Computed values

With r2SCAN meta-GGA, we obtain for AlIn3P2O10 [P1, No. 1] an average volume per atom of 12 Å³/atom.
With r2SCAN+D3(BJ), we obtain for ZrSeS2 [Pm, No. 6] an average volume per atom of 22 Å³/atom.